First-principles data

Task: estimate the rev-vdW-DF2 result for the elementary step Ru(acac)2(CO)$_{2}$(ads) → Ru(acac)(CO)$_{2}$(ads) + acac(ads) on NH-precovered Ru(10$\bar{1}$5) (5.9 NH/nm²) (1.69 nm² cell, acac: acetylacetonate) (remark: the layer rearranges into a higher form than its reference, and a lower one may exist; the search may have missed a lower arrangement of the layer; DFT didn't follow the whole path).
Answer: length of the breaking Ru-O bond in the transition state 2.09 Å, TS imaginary mode frequency with a frozen slab (absolute value) 115 cm⁻¹, total net Bader charge of the adsorbed species in the TS geometry -1.05 e and zero-point energy contribution to the forward activation barrier -0.09 eV